With DFT-HSE06, we obtain for barium at the strontium position (Ba_Sr) in Sr₆TiO₈ (space group Fm3̄m) (1 in every 12 substituted) a calculated largest energy gap near the Fermi level of 4.393 eV and a calculated energy gap between occupied and unoccupied states of 4.393 eV.
Calculations on a (0001) film of Pt₂AuSn₄ (thickness t ≈ 9 Å (ordered-cell indices)) with WC yield an average DOS within approximately ±0.2 eV of the Fermi level of 0.615 states/eV per atom.
Calculations on Nb₄NiP(101) (space group P4/mcc) (7.7 Å thick film) with DFT-PBEsol yield an E_vac − EF of 4.16 eV.
With DFT-r2SCAN, we obtain for a neutral native oxygen interstitial (Oᵢ) in ZnV₂O₄ (space group P3m1) (42-atom supercell) an average DOS within approximately ±0.4 eV of the Fermi level of 0.283 states/eV per atom, a DOS spin polarization near EF of 94.26 %, a net magnetic moment of the simulation cell (spin only) of 22 μ_B and a largest on-site spin moment of 1.676 μ_B.
With DFT-PBEsol, we obtain for ScFeIrRh(110) (space group F4̄3m) (8.7 Å thick film) an average DOS within approximately ±0.2 eV of the Fermi level of 0.698 states/eV per atom, a DOS spin polarization near EF of -9.10 % and a largest on-site spin moment of 3.111 μ_B.
With WC, we obtain for a neutral Nb-on-Mg antisite in MgNbOsGa (space group F-43m) (32-atom cell) (remark: doubtful: the moment doesn't fit the electron count, so bands are partly filled on this k-mesh) a net magnetic moment of the simulation cell (spin only) of 0.632 μ_B and a largest on-site spin moment of 0.185 μ_B.
With DFT-r2SCAN, we obtain for cobalt at the vanadium position (Co_V) in CrV₂S₄ (space group P1̄) (1 in every 8 substituted) (remark: doubtful: it includes the strain energy of another functional's geometry) a substitutional energy of 2.04 eV.
With DFT-PBEsol, we obtain for arsenic at the tin position (As_Sn) in NiAs-type PtSn (space group P6₃/mmc) (1 in every 24 substituted) a substitutional energy of 0.90 eV.
Calculations on a neutral Ba vacancy in Ba2SrZn2Ga2 (space group R-3m) (28-atom cell, from the pure elements) with PET-OMAD-S (machine-learned potential) yield a defect formation energy of 1.42 eV.
With r2SCAN+SOC, we obtain for Ag7In2Ga2Sn (space group Cmmm) an average DOS within approximately ±0.4 eV of the Fermi level of 0.294 states/eV per atom.
With DFT-PBEsol, we obtain for Sc4IrNi2 (space group R-3m) (remark: without LO-TO splitting) a highest optical phonon frequency at Γ of 273 cm⁻¹.
With MS-PBEl, we obtain for Ca₄InSb(101) (space group P4/mmm) (12.9 Å thick film) an electron affinity of 2.22 eV.